Task: estimate the PBEsol result for Fe3Ir8 in C2/m.
Answer: volume 13.3 Å³ per atom

Q: What does r2SCAN give for the (100) surface of Ga5PAs4 in Imm2 (6.0 Å film)?
A: The mean distance to the nearest neighbour is 2.403 Å, the distance between the film's outermost nuclei is 4.495 Å and the shortest distance between two atoms is 2.323 Å.

Q: What does r2SCAN give for Ga₂Al₂As₃Sb in Cmm2, #35?
A: The volume is 24.4 Å³ per atom.

Q: What does LDA give for GePbC(11-20) surface in P-3m1, #164 (7.7 Å thick film) (remark: doubtful: it includes the strain energy of another functional's geometry)?
A: The surface energy is 1.02 J/m².